Computed values

r2SCAN+D3(BJ)-ATM run on Ba2GaNbO6 (Fm-3m), -3% biaxial strain in the (111) plane finished: volume = 12.5 Å3/atom
optB88-vdW run on Sc2PdCu (P4/mmm) finished: volume = 17.6 Å3/atom
PBEsol run on Mg2Cd2HgSeTe4 (Cm), -2% biaxial strain in the (010) plane finished: lowest zone-centre optic mode frequency (negative when imaginary) = 20.60 cm⁻¹
r2SCAN run on Al2Ge2O7 (C2/m) finished: conduction-band effective mass = 0.36 m_e